Computed values

HSE06 + SOC run on BiSc3S6 in P21/m finished: undoped Seebeck coefficient with scattering by density of states (900 K) = 562 μV/K